Compound & Symmetry & Method & Remark & Net magnetic moment [μB per atom] \\
\hline
VFeCoAu & Pmmm, orthorhombic & PBEsol+SOC & doubtful & 0.24 \\